Computed values

| compound | space group | system | functional | remark | result |
|---|---|---|---|---|---|
| zirconium diboride (ZrB2) | P6/mmm | Cl at a vacancy trap on the B sublattice, Cl coordination: 3 B + 6 Zr | r2SCAN+rVV10 on rescaled r2SCAN geometries | not checked against measurements | binding energy Eb between the vacancy and the Cl interstitial (zero-point vibrations omitted, positive if binding is favourable) 6.48 eV; zero-point-corrected vacancy binding energy E_bind of interstitial Cl (ZPE from r2SCAN, positive when binding is favorable) 6.54 eV |
| niobium trialuminide (NbAl3) | I4/mmm | Cl at a vacancy trap on the Nb sublattice, Cl coordinated by 8 Al | DFT (r2SCAN) | not checked against measurements | binding energy Eb between the vacancy and the Cl interstitial (zero-point vibrations omitted, positive if binding is favourable) 4.74 eV; interstitial Cl–vacancy binding energy including zero-point energy (positive = attractive) 4.76 eV |
| tantalum disilicide (TaSi2) | P6222 | Cl at a vacancy trap on the Si sublattice, Cl coordination: 5 Ta + 7 Si | DFT (r2SCAN) | not checked against measurements | binding energy Eb between the vacancy and the Cl interstitial (zero-point vibrations omitted, positive if binding is favourable) 5.76 eV; interstitial Cl–vacancy binding energy including zero-point energy (positive = attractive) 5.76 eV |
| tungsten carbide (WC) | P-6m2 | Cl at a vacancy trap on the W sublattice, 5 W and 5 C around the Cl atom, C of the host moved out of lattice position | DFT (r2SCAN) | not checked against measurements; the small cell strains the interstitial, raising its energy | binding energy Eb between the vacancy and the Cl interstitial (zero-point vibrations omitted, positive if binding is favourable) 6.61 eV; interstitial Cl–vacancy binding energy including zero-point energy (positive = attractive) 6.62 eV |
| zirconium disilicide (ZrSi2) | Cmcm | Cl at a vacancy trap on the Si sublattice, most stable of the nonequivalent Si vacancy sites, Cl with 10 Si and 4 Zr neighbors | DFT (r2SCAN) | not checked against measurements; includes the vacancy's move to another kind of site | binding energy Eb between the vacancy and the Cl interstitial (zero-point vibrations omitted, positive if binding is favourable) 3.61 eV; interstitial Cl–vacancy binding energy including zero-point energy (positive = attractive) 3.62 eV |